DFT results

compound; symmetry; case; method; remark; result
Nb₅Rh; C2/m; -; r²SCAN; -; "D_calc 9.122 g/cm³; average nearest-neighbor distance ⟨dNN⟩ 2.795 Å; lattice parameter a 10.24 Å; lattice parameter b 3.300 Å; c lattice constant 6.450 Å; angle β between the conventional lattice vectors a and c 108.6 °"
Zn₂LaBiO₆; R-3; under +3.6% shear between [11-20] and [1-100]; GW (G0W0 from r2SCAN); -; calculated minimum direct band gap 3.675 eV
Mn₂Fe₃Ni₂; I4mm; -; MEAM (force field); -; "C44 74.44 GPa; Hill-averaged Poisson ratio 0.354; polycrystalline longitudinal elastic wave velocity vl 5.424 km s⁻¹; transverse elastic wave velocity in the polycrystal 2.577 km s⁻¹; Debye temperature (elastic) 379.7 K"
Ga₄Sb₃N; Pm-3m; -; LAK; -; calculated E_gap 0.00 eV
Mg₄Cd₃Se₅Te₂; R3m; -; r²SCAN; -; "D_calc 5.559 g/cm³; average nearest-neighbor distance ⟨dNN⟩ 2.819 Å; lattice parameter a 4.023 Å; c lattice constant 69.33 Å; average distance from the Cd site to its 6 nearest neighbors 2.899 Å"
Pb₄GeS₅; I4; -; r2SCAN+rVV10; -; median photon energy hν for optical transitions 3.176 eV
ordered Hf₀.₇₅Ti₀.₂₅Se₂; R-3m; -; LDA; -; average DOS within approximately ±0.4 eV of the Fermi level 0.210 states/eV per atom
ordered Sr₀.₂₅Ba₀.₇₅Au; P3m1; at the lattice parameters of SrCa₃Au₄; GGA-PBEsol; -; calculated E_gap 0.00 eV
Cs₃Na₂Cl₃IBr; I-4m2; -; SCAN+rVV10; doubtful: it includes the strain energy of another functional's geometry; E_f -2.00 eV atom⁻¹
ordered W₀.₅Mo₀.₅Co₃; P-6m2; -; LDA; doubtful: it includes the strain energy of another functional's geometry; E_f -0.12 eV atom⁻¹
VRh₂; I4/mmm; at the lattice parameters of CrRh₂; HSE06; -; "C13 243.9 GPa; C33 487.4 GPa; C44 151.8 GPa; Hill-averaged Poisson ratio 0.344; polycrystalline longitudinal elastic wave velocity vl 6.558 km s⁻¹; transverse elastic wave velocity in the polycrystal 3.201 km s⁻¹"
Hf₄Ir₃RhPt₄Zn₄; P-43m; -; r²SCAN; -; E_f -0.86 eV atom⁻¹
C₆H₁₄N₂Te₁₀; P-1; -2.4% uniaxial deformation along [100]; rVV10; -; average electron effective mass 0.55 mₑ
MnPd5As; P4/mmm; -; PBEsol+DMFT; not the ground state; "highest long-lived on-site d-electron moment in the paramagnetic (PM) phase 4.186 μB; largest instantaneous d-shell magnetic moment 4.255 μB"
TeSe2; P21; -; HSE12s; -; calculated E_gap 1.39 eV
SeOH₂; Pca2₁; under 3 GPa pressure; rev-vdW-DF2; doubtful; hole effective mass (harmonic mean over directions) 1.419 mₑ